Calculated properties

According to mBEEF, Sr2GeNAs [P2_1/m] has a reciprocal of the direction-averaged inverse hole effective mass of 0.545 m₀.
According to HSEsol, the (001) surface of Pt2AuAg8 [C2/m] (6.1 Å film) has a mean density of states in a window of roughly ±0.2 eV centred on EF of 0.242 states/eV per atom.
According to HSE06, Rb2ZrCl2I4 [C2/m] has a V/N of 40.6 Å³ per atom.
At the r2SCAN level, Cd2HfTiO6 [R3] shows an effective mass of electrons of 0.97 m₀.
At the r2SCAN level, a neutral vacant O site (site 1 of 3) in La6NO5 [C2/m] (periodic cell with 36 atoms) shows a mean radial shift ⟨Δr⟩ of the defect's first neighbours (negative if inward) of 0.069 Å and a maximum host-atom displacement of 0.077 Å.
According to HSE06, Ti2GeN [R-3m] has a calculated bandgap energy of 0.00 eV.
At the DSH level, a neutral Nb antisite on the Sc site in Sc2AlNbO7 [Cm] (periodic cell with 33 atoms) shows a calculated largest energy gap near the Fermi level of 3.892 eV, a calculated energy of the lowest unoccupied state relative to the highest occupied state of 3.149 eV, a net μ_spin per cell of 2 μ_B and a maximum site-projected spin moment of 1.129 μ_B.
At the r2SCAN+D3(BJ) level, a neutral vacant S site (site 3 of 7) in ZrSn3S7Te [P3m1] (periodic cell with 36 atoms) shows a mean density of states in a window of roughly ±0.4 eV centred on EF of 0.179 states/eV per atom.
According to optPBE-vdW, Ta2CoSi2 [C2/m] (remark: doubtful: it includes the strain energy of another functional's geometry) has an enthalpy of formation of -0.51 eV atom⁻¹.
According to HSE06, Ta4Ru2NiPdSn4 [I-4] has a calculated bandgap energy of 0.86 eV.
According to LDA, Mg4In4Ga [Cm] (remark: doubtful: it includes the strain energy of another functional's geometry) has an enthalpy of formation of -0.09 eV atom⁻¹.
At the PBEsol level, Ni4InSb [Cmcm] shows an enthalpy of formation of -0.20 eV atom⁻¹.
According to MACE-MPA-0 (machine-learned potential), MoIr [Pmma] has an enthalpy of formation of -0.29 eV atom⁻¹.
According to TM, the (110) surface plane of MnRhNiAl [F-43m] (film 6.2 angstroms in thickness) has a mean density of states in a window of roughly ±0.2 eV centred on EF of 0.681 states/eV per atom, a spin polarization P close to the Fermi level of -16.29 % and a maximum site-projected spin moment of 3.837 μ_B.
At the v2-sregTM level, a (111) film of Pd6Zn2B (about 9 Å thick (on the ordered crystal's own axes), with Rh for the outermost Pd) shows a vacuum work function of 4.90 eV.
According to r2SCAN, the (100) surface of GdNiO3 [Pnma] (10.9 Å film) has a mean density of states in a window of roughly ±0.2 eV centred on EF of 0.124 states/eV per atom, a spin polarization P close to the Fermi level of 99.00 % and a maximum site-projected spin moment of 6.929 μ_B.
According to PBEsol, Ba2ZnAsSb [Cmc2_1] (remark: doubtful: the gap is so narrow that the bands may be crossed or inverted) has a calculated bandgap energy of 0.04 eV.
According to PBEsol, the (010) surface plane of CuBSSe [Cc] (film 3.6 angstroms in thickness) has a γ_surf of 0.30 J/m2.
According to r2SCAN-L, the (11-20) surface of Sr2PdGa3 [P-6m2] (4.3 Å film) (remark: doubtful) has a mean density of states in a window of roughly ±0.2 eV centred on EF of 0.625 states/eV per atom.
At the B3LYP level, Ba4Sr2O5N [C2] (close pair) shows a net μ_spin per cell of 2 μ_B and a maximum site-projected spin moment of 0.937 μ_B.
At the r2SCAN level, Te substituting for Cl (18-fold site) in Ba7F12Cl2 [P-6] (1 in 4) shows a net μ_spin per cell of 1 μ_B.
At the LDA level, PtSe2Br2 [C2/m] shows a calculated direct band gap of 0.836 eV.
At the HSE12s level, the (10-10) surface of Sc4RhInGa2 [R-3m] (6.8 Å film) shows a mean density of states in a window of roughly ±0.2 eV centred on EF of 0.514 states/eV per atom.
According to r2SCAN+D3(BJ), Ca2MgTe3 [Immm] has an E_onset (α = 10 μm⁻¹) of 3.296 eV, an optical reflectivity at a wavelength of 589 nm of 22.98 %, an index of refraction n for 589 nm light of 2.842, a k (589 nm) of 0.000, an index of refraction n for 193 nm light of 1.632 and a k (193 nm) of 2.410.